1. the gas-phase dissociative ionization e⁻ + AsO2Cl → AsOCl⁺ + O + 2 e⁻: r2SCAN-D4//ωB97X-D3(BJ) (remark: not checked against measurements) thermochemical threshold at 0 K 13.56 eV